Computed values

Ag3 In1 Zn1 (P21/m) by r²SCAN → bulk modulus 91 GPa
Al3 Ca3 N5 (P-1) by HSE06 → formation energy -1.24 eV per atom
(40-1)-oriented Ga2 S1 Zr4 surface (C2/m) by r²SCAN → workfunction 3.39 eV
Sn2 Th1 (Cmcm) by r2SCAN+rVV10 → hyperbolic bandwidth 0.00 eV, chroma C* 3, L* 78, a* 1, CIELAB b* 3, smallest principal plasma frequency ħω_p 2.24 eV
Cr2 Po4 Ti1 (C2/m) by r²SCAN → largest atomic magnetic moment 3.60 μB, magnetisation μ_0M 0.48 T, spin polarization ratio at the Fermi energy (absolute value) 95 %, energy advantage of parallel spin alignment over the best alternative arrangement 33 meV per magnetic atom
CaAg2GeS4 (P-42m) by r²SCAN → bulk modulus 53 GPa
Al2 Cu2 S1 Te3 (C2), temperature: 300, mass of: Te, mass: 32.1 by Boltzmann equation in r2SCAN, with Te's mass set to 32.1 → off-diagonal share of the phonon thermal conductivity at 300 K from r2SCAN Boltzmann transport with one atomic species assigned a different mass 1.75 %, Γ_4ph/Γ_total of heat-carrying phonons at 300 K (r2SCAN, BTE, mass of one element changed) 11.3 %, phonon MFP at 50% κ_L accumulation at 300 K from the r2SCAN BTE with the atomic mass of one element modified 220.1 nm, a-axis lattice thermal conductivity κ_lat at 300 K with mass substitution on one element (r2SCAN, phonon BTE) 6.40 W/m-K, r2SCAN lattice thermal conductivity κ_lat in the b direction at 300 K from the Boltzmann transport equation with one element's mass altered 5.30 W/m-K, c-axis lattice thermal conductivity at 300 K from the Boltzmann transport equation in r2SCAN with the atomic mass of one element altered 5.98 W/m-K
O8 Si1 Zr3 (I-42m) by HSE06 → ε_∞ 4.35, lowest optical phonon frequency at Γ 128 cm⁻¹, highest zone-centre phonon wavenumber with the longitudinal-optical (LO) correction 938 cm⁻¹
YZr4O9 (P1) by an independent-particle absorption spectrum (r2SCAN, shifted to HSE06's gap) → theoretical blueshift of the optical absorption onset from the electronic band gap 0.13 eV, birefringence Δn at 589 nm 0.274, refractive index at 589 nm 2.02
B1 S3 Sc4 (Cmmm) by r²SCAN → formation energy -1.79 eV per atom
SmCrO3 (Pnma) by r2SCAN+U → bulk modulus 201 GPa
Al1 B2 Bi1 O6 (R-3) by a symmetry test for piezoelectricity → maximum energy harvesting figure of merit e31,f²/ε 0.0 GPa, hydrostatic piezoelectric charge coefficient 0.0 pC/N, maximum shear piezoelectric coefficient 0.0 pC/N, maximum thickness-shear electromechanical coupling coefficient k² 0.0 %